Calculated properties

DFT-r2SCAN gives F in an interstitial position in trigonal divanadium nitride [P-31m, No. 162] (most stable position, F coordination: 6 V + 8 N) a F LVM energy (lowest of 3 modes, fixed host) of 27 meV, a F vibrational energy ħω (middle of three modes, frozen host lattice) of 27 meV and a highest F vibrational frequency ħω in the rigid-lattice approximation of 52 meV.